Computed values

With DFT-PBEsol, we obtain for Mn5Fe2Co3 (space group P4/mmm) (-1% biaxial strain in the (100) plane) (remark: doubtful: the average over energy may be far from the value at the Fermi level itself, and can even change the other way) an average DOS within approximately ±0.2 eV of the Fermi level of 0.964 states/eV per atom.

Calculations on NiPtAgCuGa4 (space group Pmm2) (on the lattice of NiPtAgCuAl4) with DFT-r2SCAN yield an average DOS within approximately ±0.2 eV of the Fermi level of 0.305 states/eV per atom.

Calculations on tetragonal Fe3Ni2 (space group I4/mmm) with DFT-PBEsol yield an average DOS within approximately ±0.2 eV of the Fermi level of 1.182 states/eV per atom, a largest on-site spin moment of 2.558 μ_B, an E_MAE (easy axis > 0) of 0.077 meV/atom, a magnetocrystalline anisotropy energy per unit volume (positive values favor an easy axis) of 1.132 MJ/m³ and an orbital contribution to the magnetic moment of the most magnetic element of 0.048 μ_B. As measured, Fe0.6Ni0.4 (alloy, Fm-3m) has an ordered moment of 2.44 μB (polycrystal, for Fe, 298 K, disordered, neutron scattering). As measured, Ni0.4Fe0.6 (alloy, Fm-3m) has a magnetic anisotropy constant of 0.001 MJ/m³ (single crystal, 298 K, nominal composition).

Calculations on orthorhombic LaPtGe2 (space group Cmcm) (+3.6% [010] uniaxial strain) with DFT-PBEsol yield an average DOS within approximately ±0.2 eV of the Fermi level of 0.360 states/eV per atom, a total energy per atom referenced to zero strain of 8.554 meV/atom and a uniaxial stress (tension positive) of 3.594 GPa.